Formula  System  Theory  Remark  Transition level above valence band of 4H-SiC (+1/-1) [eV]
regular C-C bond with added F near the interface of SiO2 on the polar faces of 4H-SiC (model 4)  1.1 Å into the 4H-SiC from interface 1, the Si face, (0001), of 4H-SiC against SiO2  HSE06  one site in one model; the passivant doesn't stay bonded at the defect; the defect moves or rebonds away from this site; this method missed its lab check  1.18